First-principles data

ωB97M-V//ωB97X-D3(BJ) predicts that cleavage of free IrI(CO)₂⁺ into Ir(CO)₂ and I with the charge retained on the I fragment (remark: not checked against measurements; includes a large, rough spin-orbit shift) has an E_diss at 0 K of 4.01 eV.

ωB97M-V//ωB97X-D3(BJ) predicts that the gas-phase reaction MoO₂HCl⁻ → MoO₂Cl⁻ + H (remark: not checked against measurements; a ground state's spin is unsure) has an E_diss at 0 K of 2.94 eV.

ωB97M-V//ωB97X-D3(BJ) predicts that the gas-phase dissociation RhCp(cod)⁻ → Rh(cod) + Cp⁻ (cod: 1,5-cyclooctadiene) (remark: not checked against measurements; the ion is at best metastable) has an E_diss at 0 K of 1.88 eV.

ωB97M-V//ωB97X-D3(BJ) gives the gas-phase reaction GeHBr₂⁻ → GeHBr⁻ + Br (remark: not checked against measurements) an E_diss at 0 K of 3.69 eV.